DFT results

PdK₃F₅ (Pnma) was studied in r2SCAN+rVV10, where its calculated band gap equals 1.86 eV.